First-principles data

Ti6CuAl [P-6m2], neutral Ti vacancy defect (site 1 of 2), supercell size: 24 atoms; r²SCAN; N(E) within ~0.4 eV of EF 1.265 states/eV per atom